DFT (PBEsol) predicts that titanium at the asymmetric Σ9 (111)/(1̄1̄5)[11̄0] tilt boundary in face-centered cubic copper (solute coverage of one atom per 1.00 nm²) (remark: the same calculation in r2SCAN missed its lab check) has a min E_seg vs. substitutional solute in bulk Cu (E_seg < 0: segregation favored) of -0.33 eV.